r2SCAN+rVV10 predicts that a surface Al atom (bonded to 3 N, and to F of the adsorbate; 1.9 Å below the adsorbate-free surface's top heavy atom) beside reacted HF (split into F (on Al) and H (on N)) on AlN(0001) surface with 3/4 of the topmost Al atoms terminated by NH2 and the remaining 1/4 by NH3 (1.00 nm⁻² coverage) (remark: the slab has an unscreened polarization field; other products may be lower) has a shortest Al–N bond of 1.88 Å, a largest bond length d(Al–N) of 1.89 Å and an Al–F(ads) bond length of 1.72 Å.